Calculated properties

1. TaW (P-1): r2SCAN+rVV10 V/N 16.7 Å3/atom